With r²SCAN+rVV10, we obtain for Fm-3m RbH(100) on I4/mmm K2HgO2(001), fit 2 a work per unit area to separate the interface into two free surfaces of 0.185 J m⁻², a shortest film–substrate distance of 2.92 Å and an interfacial dipole energy of 0.303 eV.
With r²SCAN+rVV10, we obtain for Al2O3(01−12) (corundum structure) with a Pt(111) overlayer (remark: this method failed a lab check: a work of adhesion's change between two substrates) a reversible work per unit area to separate the interface into two free surfaces of 1.58 J m⁻², a metal–substrate work of adhesion Wa (not exceeding 2σ_metal) of 1.58 J m⁻² and a θc of 104 °. Experiment gives Pt on Al2O3 (α) a work of adhesion of 2.16 J/m² ((0001) face, liquid metal, sessile drop).
Calculations on a R-3m NaN3(01-12)/I-42d CuInSe2(103) stack with r²SCAN+rVV10 yield a work per unit area to separate the interface into two free surfaces of 0.354 J m⁻², a shortest film–substrate distance of 2.32 Å and an interfacial dipole energy of -2.02 eV.
With r²SCAN+rVV10, we obtain for LaScO3(001) (orthorhombic perovskite type) with a Pb(001) overlayer (remark: this method failed a lab check: a work of adhesion's change between two substrates) a reversible work per unit area to separate the interface into two free surfaces of 0.510 J m⁻², a metal–substrate work of adhesion Wa (not exceeding 2σ_metal) of 0.513 J m⁻² and a θc of 84.3 °.
Calculations on a Fm-3m Au(110)/Pmn21 Te2SO7(010) stack, fit 2 with r²SCAN+rVV10 (remark: this method failed a lab check: work of separation) yield a work per unit area to separate the interface into two free surfaces of 0.187 J m⁻².
With r²SCAN+rVV10, we obtain for P-3m1 Sb2Te(0001) on Fm-3m Ni(111) a work per unit area to separate the interface into two free surfaces of 1.83 J m⁻², a shortest film–substrate distance of 2.56 Å and a contact potential Vc of -0.823 eV.
With r²SCAN+rVV10, we obtain for a P-3m1 CaZn2P2(0001)/F-43m AlP(111)A stack a work per unit area to separate the interface into two free surfaces of 1.47 J m⁻², a shortest film–substrate distance of 2.34 Å and an interfacial dipole energy of -0.478 eV.
Calculations on a P63/mmc NbSe2(0001)/P42/mnm TiO2(100) stack with r²SCAN+rVV10 (remark: this method failed a lab check: work of separation) yield a work per unit area to separate the interface into two free surfaces of 0.282 J m⁻².